## single Mo adatom on one layer of pseudomorphic Ag on Ru(0001)
DFT (PBEsol) results
remark: the same calculation in r2SCAN+rVV10 missed its lab check on metal adatoms; the added element's arrangement is assumed
adsorption energy referenced to the isolated gas-phase atom (negative if bound): -2.305 eV

## lone Co adatom on the Si-alloyed Cu(111) surface, with Si in 25% of top-layer sites
RPBE results
remark: the same calculation in r2SCAN+rVV10 missed its lab check on metal adatoms; the added element's arrangement is assumed
adsorption energy referenced to the isolated gas-phase atom (negative if bound): -2.697 eV

## lone Ru adatom on the Au-alloyed W(110) surface, with Au in 25% of top-layer sites
RPBE results
remark: the same calculation in r2SCAN+rVV10 missed its lab check on metal adatoms; the adatom is metastable, as it's lower once it enters or rearranges the surface; the added element's arrangement is assumed
adsorption energy referenced to the isolated gas-phase atom (negative if bound): -6.082 eV

## lone Ru adatom on the Si-alloyed Mo(110) surface, with Si in 25% of top-layer sites
r2SCAN+rVV10 results
remark: this method missed its lab check on metal adatoms; the added element's arrangement is assumed
adsorption energy referenced to the isolated gas-phase atom (negative if bound): -5.910 eV